Compound  Space group  Theory  Result
TlMnVS3  Cmcm  r²SCAN  ΔE to next VB (same spin) 0.02 eV
orthorhombic GaCmO3  Pnma  r²SCAN  ΔE to next VB (same spin) 0.00 eV
rhombohedral Ni2Fe3W(PO4)6  R3  r²SCAN+U  ΔE to next VB (same spin) 0.89 eV; energy distance to the opposite-spin VBM 0.95 eV
monoclinic SnW(PO4)2  C2/m  r²SCAN+U  ΔE to next VB (same spin) 0.29 eV
trigonal Ba4SrMn2O9  P321  r²SCAN+U  ΔE to next VB (same spin) 0.03 eV
triclinic RbSrFe2Br8  P1  r²SCAN+U+rVV10  ΔE to next VB (same spin) 0.54 eV
BiMnS2Cl  Pnma  r²SCAN  ΔE to next VB (same spin) 0.00 eV
monoclinic Zn2V3O8  C2/m  r²SCAN+U  ΔE to next VB (same spin) 0.00 eV
tetragonal nickel(II) antimonate  P4_2/mnm  r²SCAN+U  ΔE to next VB (same spin) 0.00 eV
tetragonal Zn4MnTe4Se  I-4  r²SCAN+rVV10  ΔE to next VB (same spin) 0.00 eV
tetragonal Ag2MnGeS4  I-4  r²SCAN  ΔE to next VB (same spin) 0.00 eV
monoclinic CuMg(SeO3)2  C2/m  r²SCAN  ΔE to next VB (same spin) 0.14 eV
LiMgHgF6  C2/c  r²SCAN  ΔE to next VB (same spin) 0.00 eV
trigonal Cs3NaPu2O9  P-3m1  r²SCAN  ΔE to next VB (same spin) 0.00 eV
BaCu2(PO4)2·H2O  P212121  r²SCAN  ΔE to next VB (same spin) 0.00 eV
trigonal Cs2NaCrCl6  P-3m1  r²SCAN+U+rVV10  ΔE to next VB (same spin) 0.00 eV
rhombohedral CaNiPd3O8  R-3m  r²SCAN+U  ΔE to next VB (same spin) 0.01 eV
triclinic La2NiIrO6  P-1  r²SCAN+U  ΔE to next VB (same spin) 0.09 eV
NiSn3(PO4)4  Pm  r²SCAN+U  ΔE to next VB (same spin) 0.39 eV
ZnCrPa2O8  C2/m  r²SCAN  ΔE to next VB (same spin) 0.12 eV
rhombohedral Cd3VCl8  R-3m  r²SCAN+U+rVV10  ΔE to next VB (same spin) 0.02 eV
rhombohedral NaSr3CoO6  R-3c  r²SCAN+U  ΔE to next VB (same spin) 0.00 eV
tetragonal Mg30FeNbO32  P4/mmm  r²SCAN+U  ΔE to next VB (same spin) 0.00 eV
trigonal BaCuTeO6  P312  r²SCAN  ΔE to next VB (same spin) 0.50 eV